Calculated properties

compound	system	functional	remark	harmonic wavenumber (intensity-weighted mean) [cm-1]
α-cristobalite SiO$_2$(101) surface with 4.9 single silanol groups per nm²	band of the O-H stretch of weakly hydrogen-bonded OH bonded to Si (the highest in wavenumber of 3 such; 2 modes per cell) at the reacting site after the step Hf-O-H* + ZrCl4 → Hf-O-ZrCl3* + HCl (earlier: HfCl4 binds at O-H and loses Cl as HCl, then H2O replaces the grafted group's Cl with OH, releasing HCl (three times)), supercell cross-section 1.6 nm²	DFT (PBEsol)	such values missed their lab check in r2SCAN+rVV10; the product may have lower forms	3610